Calculated properties

According to WC, the neutral H interstitial (Hᵢ) in In₆Zr [Fm3̄m, #225] (28-site supercell) has a density of states within about 0.4 eV of the Fermi level of 0.526 states/eV per atom.